Simulation summary

* TiOBr (titanium oxybromide) in Pmmn, No. 59: r2SCAN+U+rVV10 lattice vibrational free energy at 50 K 49 meV atom⁻¹, lattice vibrational free energy at 100 K 46 meV atom⁻¹, lattice vibrational free energy at 200 K 32 meV atom⁻¹, lattice vibrational free energy at 298 K 9 meV atom⁻¹, lattice vibrational free energy at 600 K -101 meV atom⁻¹, lattice vibrational free energy at 1000 K -305 meV atom⁻¹
* BiAuO3 in Pnma: r2SCAN+rVV10 lattice vibrational free energy at 50 K 56 meV atom⁻¹, lattice vibrational free energy at 100 K 53 meV atom⁻¹, lattice vibrational free energy at 200 K 39 meV atom⁻¹, lattice vibrational free energy at 298 K 17 meV atom⁻¹, lattice vibrational free energy at 600 K -88 meV atom⁻¹, lattice vibrational free energy at 1000 K -284 meV atom⁻¹
* KTeOF3 in P42/n: r2SCAN meta-GGA lattice vibrational free energy at 50 K 46 meV atom⁻¹, lattice vibrational free energy at 100 K 42 meV atom⁻¹, lattice vibrational free energy at 200 K 26 meV atom⁻¹, lattice vibrational free energy at 298 K 0.0 meV atom⁻¹, lattice vibrational free energy at 600 K -119 meV atom⁻¹, lattice vibrational free energy at 1000 K -335 meV atom⁻¹
* AlSiO3 in P-31m: r2SCAN meta-GGA lattice vibrational free energy at 50 K 97 meV atom⁻¹, lattice vibrational free energy at 100 K 96 meV atom⁻¹, lattice vibrational free energy at 200 K 93 meV atom⁻¹, lattice vibrational free energy at 298 K 85 meV atom⁻¹, lattice vibrational free energy at 600 K 30 meV atom⁻¹, lattice vibrational free energy at 1000 K -95 meV atom⁻¹
* beta-tellurium dioxide in Pbca, No. 61: r2SCAN+rVV10 lattice vibrational free energy at 50 K 61 meV atom⁻¹, lattice vibrational free energy at 100 K 58 meV atom⁻¹, lattice vibrational free energy at 200 K 46 meV atom⁻¹, lattice vibrational free energy at 298 K 26 meV atom⁻¹, lattice vibrational free energy at 600 K -72 meV atom⁻¹, lattice vibrational free energy at 1000 K -258 meV atom⁻¹
* hcp ruthenium: r2SCAN meta-GGA lattice vibrational free energy at 50 K 37 meV atom⁻¹, lattice vibrational free energy at 100 K 35 meV atom⁻¹, lattice vibrational free energy at 200 K 22 meV atom⁻¹, lattice vibrational free energy at 298 K -2 meV atom⁻¹, lattice vibrational free energy at 600 K -117 meV atom⁻¹, lattice vibrational free energy at 1000 K -329 meV atom⁻¹
* InAlO3 in R-3: r2SCAN meta-GGA lattice vibrational free energy at 50 K 75 meV atom⁻¹, lattice vibrational free energy at 100 K 74 meV atom⁻¹, lattice vibrational free energy at 200 K 68 meV atom⁻¹, lattice vibrational free energy at 298 K 55 meV atom⁻¹, lattice vibrational free energy at 600 K -19 meV atom⁻¹, lattice vibrational free energy at 1000 K -171 meV atom⁻¹
* magnesium mercury selenide Mg2HgSe3 in Cc, No. 9: r2SCAN+rVV10 lattice vibrational free energy at 50 K 29 meV atom⁻¹, lattice vibrational free energy at 100 K 23 meV atom⁻¹, lattice vibrational free energy at 200 K -1 meV atom⁻¹, lattice vibrational free energy at 298 K -36 meV atom⁻¹, lattice vibrational free energy at 600 K -185 meV atom⁻¹, lattice vibrational free energy at 1000 K -442 meV atom⁻¹
* Nb2PS10 in P2_12_12, No. 18: r2SCAN+rVV10 lattice vibrational free energy at 50 K 51 meV atom⁻¹, lattice vibrational free energy at 100 K 48 meV atom⁻¹, lattice vibrational free energy at 200 K 35 meV atom⁻¹, lattice vibrational free energy at 298 K 14 meV atom⁻¹, lattice vibrational free energy at 600 K -92 meV atom⁻¹, lattice vibrational free energy at 1000 K -289 meV atom⁻¹
* α-potassium ditelluride: r2SCAN+rVV10 lattice vibrational free energy at 50 K 14 meV atom⁻¹, lattice vibrational free energy at 100 K 5 meV atom⁻¹, lattice vibrational free energy at 200 K -29 meV atom⁻¹, lattice vibrational free energy at 298 K -75 meV atom⁻¹, lattice vibrational free energy at 600 K -260 meV atom⁻¹, lattice vibrational free energy at 1000 K -566 meV atom⁻¹
* barium magnesium hydride Ba2Mg3H10 in C2/m, No. 12: r2SCAN meta-GGA lattice vibrational free energy at 50 K 123 meV atom⁻¹, lattice vibrational free energy at 100 K 121 meV atom⁻¹, lattice vibrational free energy at 200 K 114 meV atom⁻¹, lattice vibrational free energy at 298 K 103 meV atom⁻¹, lattice vibrational free energy at 600 K 42 meV atom⁻¹, lattice vibrational free energy at 1000 K -84 meV atom⁻¹
* AgGeF6 in P-1: r2SCAN meta-GGA lattice vibrational free energy at 50 K 55 meV atom⁻¹, lattice vibrational free energy at 100 K 52 meV atom⁻¹, lattice vibrational free energy at 200 K 39 meV atom⁻¹, lattice vibrational free energy at 298 K 18 meV atom⁻¹, lattice vibrational free energy at 600 K -85 meV atom⁻¹, lattice vibrational free energy at 1000 K -278 meV atom⁻¹